DFT results

- Ta2W3Mo in Amm2: PET-OMat-S (machine-learned potential) formation energy -0.11 eV per atom
- Ba2AgSb in R3m: PBEsol volume 41.8 Å³ per atom
- TiRh2Ni in P4/mmm: PBEsol lowest optical phonon at the zone centre (negative if imaginary) 175.8 cm⁻¹
- Pt5Pd in P4/mmm: r²SCAN volume 15.2 Å³ per atom